When Pt₁₇BeO₃₆ in P-3m1 is calculated with optB86b-vdW, the total magnetic moment per atom is 0.00 Bohr magnetons per atom.

When Ce₄CaNa₄Rb₇F₂₄ in P1 is calculated with r2SCAN+U (remark: the magnetic order is undecided), the total magnetic moment per atom is 0.12 Bohr magnetons per atom.

We ran r²SCAN on RhCeSb in Pnma and found that its total magnetic moment per atom is 0.00 Bohr magnetons per atom.

We ran PBEsol on NiPrSi₂ in Cmcm (remark: 4f moments left out) and found that its total magnetic moment per atom is 0.00 Bohr magnetons per atom.

We ran r²SCAN on Co8Ni in I4/mmm and found that its total magnetic moment per atom is 1.74 Bohr magnetons per atom.

We ran r2SCANh on MgHg8Zn7O16 in R-3m and found that its total magnetic moment per atom is 0.00 Bohr magnetons per atom.

We ran r2SCANh on Fe₅Ni₂Li₄O₁₂ in P2₁ (remark: the magnetic order is undecided) and found that its total magnetic moment per atom is 0.35 Bohr magnetons per atom.

When Sn₈Ti₁₅SiO₄₈ in C2 is calculated with r2SCANh, the total magnetic moment per atom is 0.00 Bohr magnetons per atom.